At the DFT (r2SCAN) level, AgTi₄C₃ (P6₃/mmc) shows a density of 5.71 g/cm³, an energy above competing phases of 47 meV/atom, a cohesive energy of 6.33 eV/atom and a states at Fermi level of 0.44 per eV per atom. According to r2SCAN+rVV10, Ra₃SbO (Pm3̄m) has a density of 7.92 g/cm³, an energy above competing phases of 88 meV/atom, a cohesive energy of 3.72 eV/atom and a states at Fermi level of 0.50 per eV per atom. At the r2SCAN+U level, Cu3Mo2O9 (Pnma) shows a density of 4.50 g/cm³ and an energy above competing phases of 9 meV/atom. At the DFT (r2SCAN) level, Bi₂Pt₃Se₂ (I2₁3) shows a density of 12.09 g/cm³, an energy above competing phases of 22 meV/atom, a cohesive energy of 4.15 eV/atom and a states at Fermi level of 0.22 per eV per atom. According to DFT (r2SCAN), FeSb2O6 (P42/mnm) has a density of 6.36 g/cm³, an energy above competing phases of 16 meV/atom, a cohesive energy of 4.53 eV/atom and a states at Fermi level of 0.18 per eV per atom. According to DFT (r2SCAN), La₃N₂S (P3̄m1) has a density of 6.37 g/cm³, an energy above competing phases of -3 meV/atom, a cohesive energy of 5.91 eV/atom and a states at Fermi level of 0.22 per eV per atom. At the r2SCAN+rVV10 level, AuY₄Te₃ (R3̄m) shows a density of 6.87 g/cm³, an energy above competing phases of 58 meV/atom, a cohesive energy of 4.98 eV/atom and a states at Fermi level of 0.54 per eV per atom. At the r2SCAN+U level, MoCs₃F₆ (Fm3̄m) shows a density of 4.45 g/cm³ and an energy above competing phases of -19 meV/atom. According to r2SCAN+rVV10, Ag2Al2Te3Se (C2) has a density of 5.29 g/cm³, an energy above competing phases of 15 meV/atom and a cohesive energy of 3.46 eV/atom. According to DFT (r2SCAN), Zn₃NiSr₄ (Pm) has a density of 4.17 g/cm³, an energy above competing phases of 25 meV/atom, a cohesive energy of 2.18 eV/atom and a states at Fermi level of 0.58 per eV per atom. At the r2SCAN+rVV10 level, La3InTe6 (Cmc21) shows a density of 5.88 g/cm³, an energy above competing phases of 40 meV/atom and a cohesive energy of 4.52 eV/atom. According to DFT (r2SCAN), InAuZr (F4̄3m) has a density of 9.90 g/cm³, an energy above competing phases of -75 meV/atom and a cohesive energy of 4.45 eV/atom. At the DFT (r2SCAN) level, ZrHfSrBaO₆ (F4̄3m) shows a density of 6.80 g/cm³, an energy above competing phases of 26 meV/atom and a cohesive energy of 6.89 eV/atom. According to DFT (r2SCAN), Hf2TcAl (P4/mmm) has a density of 11.15 g/cm³, an energy above competing phases of -7 meV/atom, a cohesive energy of 6.19 eV/atom and a states at Fermi level of 0.24 per eV per atom. At the DFT (r2SCAN) level, IrGaO₄ (I4₁md) shows a density of 8.75 g/cm³, a cohesive energy of 4.91 eV/atom and a states at Fermi level of 0.125 per eV per atom. At the DFT (r2SCAN) level, Ga₂Zr₂Mg (P4/mbm) shows a density of 5.96 g/cm³, an energy above competing phases of 8 meV/atom, a cohesive energy of 4.33 eV/atom and a states at Fermi level of 0.32 per eV per atom.